DFT results

wurtzite gallium mononitride, point defect Co_i, charge +1, spin 1, about C3v symmetry, nucleus: Co with 6 N at 2.13 to 2.41 Å and 6 Ga at 2.26 to 2.56 Å, part of the defect and with the most spin; PBEsol on HSE06 geometries (remark: transition-metal guests' couplings missed their lab check; the orbital term is left out, and may be large); ⁵⁹Co isotropic hyperfine parameter a: -127 MHz; axial part (A∥ − A_iso)/2 of the ⁵⁹Co hyperfine coupling: -15.9 MHz
monoclinic hafnium(IV) oxide [P21/c], point defect Co_i, charge +2, spin 1/2, about Ci symmetry, nucleus: Co with 4 O at 1.87 to 1.89 Å and 2 Hf at 2.53 Å, part of the defect and with the most spin; HSE06 hybrid DFT (remark: transition-metal guests' couplings missed their lab check; the orbital term is left out, and may be large); ⁵⁹Co isotropic hyperfine parameter a: 207 MHz; axial part (A∥ − A_iso)/2 of the ⁵⁹Co hyperfine coupling: 165 MHz